When Sc5Ge3 in P6_3/mcm, no. 193 is calculated with rev-vdW-DF2, the lattice constant a is 7.912 Å and the lattice constant c is 5.857 Å. In the lab, it shows a = 7.94, c = 5.88 Å (hexagonal).